Simulation summary

Q: What does DFT (r2SCAN) give for Al₂AgCuTa₂ in C2/m?
A: The ρ is 10.63 g/cm^3, the mean nearest-neighbour (NN) spacing is 2.646 angstrom, the Cu–neighbour distance averaged over the 6 closest atoms is 2.511 angstrom and the Ag–neighbour distance averaged over the 6 closest atoms is 2.531 angstrom.

Task: estimate the DFT (r2SCAN) result for AgCu₂Pd in P4/mmm (remark: doubtful).
Answer: mean magnitude of the group velocity on the Fermi surface 8.560 10⁵ m/s

Task: estimate the DFT-PBEsol result for ordered Ba₀.₈₇₅Sr₀.₁₂₅Si₂ in Pm.
Answer: enthalpy of formation -0.4 eV/atom

Q: What does DFT (LDA) give for Ta₂GeC in P6₃/mmc?
A: The density of states within about 0.2 eV of the Fermi energy is 0.300 states/eV per atom.

Task: estimate the DFT (LDA) result for GaSiCN in P3m1.
Answer: computed electronic band gap 3.0 eV

Task: estimate the hybrid DFT (HSE06) result for In₂ZnHf in P4/mmm.
Answer: compression modulus 93 GPa

Q: What does optB88-vdW give for W2Nb2Te5Se3 in Pm?
A: The enthalpy of formation is -0.4 eV/atom.

Q: What does DFT-PBEsol give for AuRb₃CsBr₃ in Amm2?
A: The enthalpy of formation is -1.4 eV/atom.

Task: estimate the HSE06+BSE result for SnSc₂GeO₇ in Cm.
Answer: electron–hole binding energy of the lowest direct excitonic state 0.595 eV, lowest optically allowed excitonic transition energy 4.963 eV and n_BSE(589 nm) 1.986

Task: estimate the PBEsol+DMFT result for Al₂Pt₂Rh in P-3m1.
Answer: maximum long-time d-shell magnetic moment in the paramagnetic phase 0.000 Bohr magnetons, largest equal-time local magnetic moment of any d shell 1.092 Bohr magnetons and effective mass enhancement 1.040

Task: estimate the DFT (r2SCAN) result for ordered Sc₀.₅Ga₀.₅N in R-3m (-1% strain applied along the [0001] axis) (remark: doubtful: the pseudopotential, basis or grid may have caused an error).
Answer: wavenumber of the lowest-lying optical phonon at the Brillouin zone centre (negative if imaginary) 157.7 cm⁻¹

Task: estimate the DFT (r2SCAN) result for AuY₃Mg₃Si₂ in P-62m.
Answer: enthalpy of formation -0.8 eV/atom

Task: estimate the r2SCAN+rVV10 result for MnMgP in P4/nmm.
Answer: magnetic moment 0.8 μB per atom

Task: estimate the hybrid DFT (HSE06) result for RhAuO₂ in P6₃/mmc.
Answer: computed electronic band gap 1.7 eV

Task: estimate the PET-OMAD-S+D3(BJ) (machine-learned potential) result for SrTl2O2 in R-3m.
Answer: elastic constant C44 27.63 GPa and ν_VRH 0.297

Task: estimate the r2SCAN+SOC result for Pb3HgS4 in P4/mmm.
Answer: density of states within about 0.2 eV of the Fermi energy 0.051 states/eV per atom